H/Si(100)-(2×1) at 1 ML coverage (one H on each dimerized Si), band of the rock of CH3 bonded to C (mixed with the C-C stretch of CH3 bonded to C; the 3rd highest in wavenumber of 5 such; 5 modes per cell) at the reacting site after the step Si-H* + Mo(NtBu)2(NMe2)2 → Si-Mo(NtBu)2(NMe2)* + HNMe2, cell area 1.2 nm² / DFT (PBEsol) (remark: not checked against measurements; the product may have lower forms; rough, from few k-points) / IR band intensity per simulation cell (sum over both field directions parallel to the surface) 2.3 km/mol
clean Pt(111), ordered monolayer of the alcohol C12H26O (R-OH → RO* + ½ H2, R = dodecyl), 5 molecules/nm², 1 per cell / BEEF-vdW on rev-vdW-DF2 geometries (remark: not checked against measurements) / average reaction energy per adsorbate (uncoated surface and gas as reference, negative = favourable) 0.10 eV / work function of the surface without the monolayer 5.92 eV
the reaction HCHO* → HCO* + H* on Ru(0001) precovered with 1.9 chd per nm², 1.59 nm² cell, chd: 1,3-cyclohexadiene / r2SCAN+rVV10//rev-vdW-DF2 (remark: the same calculation in rev-vdW-DF2 missed its lab check on clean surfaces' barriers; the clean surface's cell may differ in width) / difference in gas-referenced transition-state energy between the covered and clean surfaces (covered − clean) -0.03 eV
cassiterite (SnO2), zinc replacing tin, charge +1, spin 3/2, about Cs symmetry, nucleus: Sn with 6 O at 2.02 to 2.18 Å, 3.7 Å from the atom with the most spin, mean of 2 alike / hybrid DFT (HSE06) (remark: a lower, rearranged state exists) / local spin population from Voronoi analysis -0.007 electrons / net s-electron spin within the atom's projector augmented-wave sphere -0.004 electrons / p-orbital spin population in the atom's PAW sphere -0.007 electrons / atomic d spin population ρ_d (PAW sphere) -0.002 electrons / f-orbital spin population in the atom's PAW sphere 0.001 electrons
thermal ALD of TiAl on Al-terminated γ-TiAl(110) from Ti(C6H6)2, then Al(N(CH3)2)3, then H2, doses: 10 Pa for 2 s then 100 Pa for 10 s then 100 Pa for 10 s, with 5 s purges / a mean-field microkinetic model on optB88-vdW//rev-vdW-DF2 (worse than guessing on published processes) (remark: this model missed its lab check; the model has no sink for the precursor's carbon, so any that stays limits growth; saturation is unsure, as dense layers rebuild the surface; no growth of TiAl, with solid TiC favoured; that may be false, as this functional puts deposition too far uphill) / net Al loading per cycle at T = 400 °C -0.0077 atoms/nm²
N replacing O near the interface of an amorphous Al2O3 layer on amorphous InGaZnO4, 6.6 Å into the amorphous InGaZnO4 from interface 2, at a site bonded to 2 Ga + 1 In + 1 Zn, Fermi level at the VBM of amorphous InGaZnO4, against N2 molecules and O2 molecules / HISS (remark: one site in one model; includes a wider rearrangement of the stack; not converged with the cell's size; its depth differs with its charge; not checked against measurements) / ΔH_f (q = +1) 2.53 eV
α-cristobalite SiO2(101) slab bearing 4.9 single silanols (≡Si-OH) per square nanometer of surface, band of the Si-O stretch of OH bonded to Hf and Si (one mode per cell) at the reacting site after the step Hf-O-H* + SiH(NMe2)3 → Hf-O-SiH(NMe2)2* + HNMe2 (earlier: HfCl4 binds at O-H and loses Cl as HCl, then H2O replaces the grafted group's Cl with OH, releasing HCl (three times)), cell area 1.6 nm² / DFT (PBEsol) (remark: not checked against measurements; the product may have lower forms; rough, from few k-points) / IR band intensity per simulation cell (sum over both field directions parallel to the surface) 280 km/mol
amorphous-phase Ga2O3, O atom (neighbours Ga at 1.88 Å (which has 5 O), Ga at 1.89 Å (4 O), Ga at 1.95 Å (4 O); 2.91 Å from the defect) at an O vacancy (charge 0; the missing O was bonded to 3 Ga; nearest metals Ga at 2.1 Å, Ga at 2.1 Å, Ga at 2.3 Å, Ga at 3.0 Å and Ga at 3.2 Å) / LAK with a full core hole on r2SCAN geometries (remark: such values missed their lab check; a learned potential made the glass) / defect-induced shift of the same atom's O K-edge onset -0.47 eV / O K-edge XANES centroid shift (same atom, with defect minus without) -0.16 eV